First-principles data

| Formula | Space group | System | Method | Remark | Result |
|---|---|---|---|---|---|
| Ag₅Al₇ | Pm | substitutional platinum impurity at the silver site (Pt_{Ag}) (site 4 of 5), 1 out of 10 | AM05 | - | mean density of states in a window of roughly ±0.4 eV centred on EF 0.318 states/eV per atom |
| La4Au3Pb | Pmm2 | - | r²SCAN+rVV10+SOC | - | mean density of states in a window of roughly ±0.4 eV centred on EF 0.900 states/eV per atom |
| Ag₄Pt₈SSe₁₅ | Pm | - | HSE06 | - | mean density of states in a window of roughly ±0.4 eV centred on EF 0.422 states/eV per atom |
| Nb₂RhV₃ | P6₃/mmc | - | r²SCAN | - | mean density of states in a window of roughly ±0.4 eV centred on EF 0.985 states/eV per atom |
| C₃Cr₂La₂ | C2/m | - | PBEsol | - | mean density of states in a window of roughly ±0.4 eV centred on EF 0.656 states/eV per atom |
| AlCNb | P4/nmm | neutral niobium vacancy (V_{Nb}), periodic cell with 48 atoms | vdW-DF3-opt2 | - | mean density of states in a window of roughly ±0.4 eV centred on EF 0.442 states/eV per atom |
| MoNb₅Ti₂ | I4/mmm | substitutional hafnium impurity at the niobium site (Hf_{Nb}) (14-fold site), 1 out of 20 | MS0 | - | mean density of states in a window of roughly ±0.4 eV centred on EF 1.417 states/eV per atom |
| WMo2Ru5 | Fmm2 | neutral W vacancy, 32-atom cell | r²SCAN | - | mean density of states in a window of roughly ±0.4 eV centred on EF 0.891 states/eV per atom |
| AlCuRh₂ | P4/mmm | neutral copper-on-rhodium antisite defect (Cu_{Rh}), periodic cell with 32 atoms | BEEF-vdW | - | mean density of states in a window of roughly ±0.4 eV centred on EF 0.772 states/eV per atom |
| CLaSi₂V₂ | P4/mmm | neutral vanadium vacancy (Vac_{V}), periodic cell with 24 atoms | HSEsol | doubtful: the cells may be in different spin or electronic states, so their differences needn't come from the stated change | mean density of states in a window of roughly ±0.4 eV centred on EF 0.286 states/eV per atom |
| MoNb₂Ru | Fm-3m | neutral nitrogen interstitial defect (Nᵢ), periodic cell with 32 atoms | LDA | - | mean density of states in a window of roughly ±0.4 eV centred on EF 0.571 states/eV per atom |
| Ti4Ta3NbC8 | C2/m | P substituting for C (site 2 of 4), 12.5% P | HSE06 | - | mean density of states in a window of roughly ±0.4 eV centred on EF 0.283 states/eV per atom |
| C₄HfMoZr₂ | P-1 | substitutional fluorine impurity at the carbon site (F_{C}) (next to 2 Hf, 1 Mo and 3 Zr), 1 out of 16 | HSE12s | doubtful: the cell isn't fully relaxed | mean density of states in a window of roughly ±0.4 eV centred on EF 0.193 states/eV per atom |
| CuMg₅Rh₆ | C2/m | - | HSE03 | - | mean density of states in a window of roughly ±0.4 eV centred on EF 0.530 states/eV per atom |
| In₃Sn₃Y₁₀ | P-62m | neutral indium vacancy (V_{In}), periodic cell with 32 atoms | r²SCAN | - | mean density of states in a window of roughly ±0.4 eV centred on EF 0.723 states/eV per atom |
| Nb6InS8 | P3 | neutral S vacancy (site 2 of 4), 30-atom cell | HSE06 | - | mean density of states in a window of roughly ±0.4 eV centred on EF 0.235 states/eV per atom |
| FrPbSb | C2/m | substitutional tellurium impurity at the antimony site (Te_{Sb}), 1 out of 12 | HSE06 | - | mean density of states in a window of roughly ±0.4 eV centred on EF 0.131 states/eV per atom |
| Mg3HfAu4 | P4/mmm | - | PBEsol | - | mean density of states in a window of roughly ±0.4 eV centred on EF 0.456 states/eV per atom |
| SnSi6CGe6 | P1 | neutral Ge vacancy (site 6 of 6), 28-atom cell | r²SCAN+SOC | - | mean density of states in a window of roughly ±0.4 eV centred on EF 0.180 states/eV per atom |
| Y3Au2Al7 | R-3m | - | HSE06 | - | mean density of states in a window of roughly ±0.4 eV centred on EF 0.290 states/eV per atom |
| AlMn | Pm-3m | substitutional silver impurity at the aluminum site (Ag_{Al}), 1 out of 16 | HSE06 | - | mean density of states in a window of roughly ±0.4 eV centred on EF 0.322 states/eV per atom; near-EF spin polarization -48.24 %; total magnetic moment per cell 60.26 μ_B; highest spin moment of any atom 4.001 μ_B |
| Hf2Fe2Zn | P4/mbm | Cu substituting for Fe, 1 in 12 | r²SCAN | - | mean density of states in a window of roughly ±0.4 eV centred on EF 0.731 states/eV per atom; near-EF spin polarization -6.11 %; total magnetic moment per cell 15.67 μ_B; highest spin moment of any atom 1.988 μ_B |
| BaMn₂Sn₂ | I4/mmm | neutral barium vacancy (V_{Ba}), periodic cell with 25 atoms | HSE06 | - | mean density of states in a window of roughly ±0.4 eV centred on EF 0.258 states/eV per atom; total magnetic moment per cell 0.000 μ_B; highest spin moment of any atom 4.352 μ_B |
| C₈MoNbZr₆ | C2/m | neutral niobium-on-zirconium antisite defect (Nb_{Zr}) (site 3 of 3), periodic cell with 48 atoms | r²SCAN | - | mean density of states in a window of roughly ±0.4 eV centred on EF 0.240 states/eV per atom |